Computed values

* (0001)-oriented Pt2Te surface (No. 194), 8.7 Å thick: mBEEF workfunction 5.16 eV
* (100)-oriented Nb6Mo surface (No. 12), 10.2 Å thick: HSE density of states N(E) averaged over approximately EF ± 0.2 eV 0.999 states/eV per atom
* (100)-oriented PbB2Se4 surface (No. 97), 11.1 Å thick: GGA-PBEsol EA 3.90 eV
* Fe3Co4, (001) slab, slab thickness ca. 10 Å, Miller indices {100} in the underlying cubic lattice, Ni substitution at the outermost Co positions: r²SCAN magnetization M 2.07 μ_B/atom
* Sr3SSe2 (No. 71), neutral S vacancy defect, 30-atom host supercell: TASK net magnetic moment of the simulation cell (spin only) 0.012 Bohr magnetons, maximum site-projected spin moment 0.001 Bohr magnetons
* Co5Ag3 (No. 156): GGA-PBEsol elastic constant C13 100.2 GPa, elastic constant C33 270.5 GPa, elastic constant C44 40.33 GPa, maximum site-projected spin moment 1.742 Bohr magnetons, Poisson's ratio (Voigt–Reuss–Hill average) 0.354
* Li2AuSn2 (No. 141): BEEF-vdW calculated electronic band gap 0.00 eV
* ZrMoZn4 (No. 216), neutral Zr on the Zn site, relative to the pure elements, supercell of 24 atoms: BEEF-vdW formation energy 1.14 eV
* (010)-oriented RbLiO surface (No. 62), 8.7 Å thick: WC calculated minimum direct band gap 1.862 eV
* ordered Ge0.125Si0.875 (No. 31), Sn atom occupying a Ge lattice site, 1 out of 4: GGA-PBEsol energy of substitution 0.47 eV
* WRh3 (P63/mmc), Sn substituting for W, 1 in 6: vdW-DF3-opt1 (remark: doubtful: it includes the strain energy of another functional's geometry) energy of substitution 0.12 eV
* RhCo, (110) slab, slab thickness ca. 9 Å, Miller indices {100} in the underlying cubic lattice, Ni substitution at the outermost Co positions: r²SCAN (remark: doubtful) density of states N(E) averaged over approximately EF ± 0.2 eV 1.099 states/eV per atom
* ramsdellite titania (No. 62), Re atom occupying a Ti lattice site, 1 out of 8: r2SCAN+rVV10 net magnetic moment of the simulation cell (spin only) 3 Bohr magnetons, maximum site-projected spin moment 1.530 Bohr magnetons
* In4AlGaP2Bi4 (No. 21): GGA-PBEsol calculated electronic band gap 0.00 eV
* PtNiSn2 (P4mm): r²SCAN density of states N(E) averaged over approximately EF ± 0.4 eV 0.348 states/eV per atom
* (110)-oriented Y2AgSe surface (No. 63), 11.7 Å thick: GGA-PBEsol surface formation energy 1.22 J/m^2
* (11-20)-oriented SrPdTe surface (No. 187), 9.2 Å thick: r²SCAN calculated minimum direct band gap 0.848 eV
* Cu2PdGeSe4 (No. 121), Cl atom occupying a Se lattice site, 1 out of 16: r²SCAN energy of substitution -0.42 eV
* K2ScTlI6 (No. 146), neutral Tl on the I site (site 1 of 2), relative to the pure elements, supercell of 30 atoms: MACE-MPA-0 (machine-learned potential) formation energy 2.63 eV
* SrCa6Mg2 (No. 123), Y atom occupying a Ca lattice site (site 2 of 3), 1 out of 24: r²SCAN a 5.266 Å, lattice constant c 13.20 Å, average nearest-neighbor distance at the 12-coordinate dopant site 3.845 Å, lattice volume change on a per-atom basis -0.897 %
* scheelite-type SrMoO4 (I41/a), Pd substituting for Mo, 1 in 4: HSE a 5.410 Å, lattice constant c 12.12 Å, average nearest-neighbor distance at the 4-coordinate dopant site 1.794 Å, lattice volume change on a per-atom basis 0.183 %
* (110)-oriented Tl5BiTe4 surface (No. 12), 8.8 Å thick: r²SCAN VBM depth below vacuum 4.67 eV
* BiGaO3 (No. 26): HSE a 3.624 Å, unit cell dimension b 5.865 Å, lattice constant c 6.074 Å
* TaPd8 (No. 139): HSE (remark: doubtful: it includes the strain energy of another functional's geometry) enthalpy of formation -0.43 eV/atom